a single Al adatom on monolayer WSe2 under 1.5% of biaxial tension / r²SCAN+rVV10 (remark: may depend on the cell and k-mesh) / distance to the nearest Se atom (at its lowest site) 2.69 Å / height above the clean surface's outermost atom (at its lowest site) 1.81 Å / Bader charge (at its lowest site) 0.89 e / magnitude of its Hirshfeld spin moment (at its lowest site) 0.00 μB
a single Ir adatom on monolayer MoSe2 / r²SCAN+rVV10 / distance to the nearest Se atom (at the easiest hop's saddle) 2.35 Å / height above the clean surface's outermost atom (at the easiest hop's saddle) 1.66 Å / Bader charge (at the easiest hop's saddle) -0.03 e / magnitude of its Hirshfeld spin moment (at the easiest hop's saddle) 0.74 μB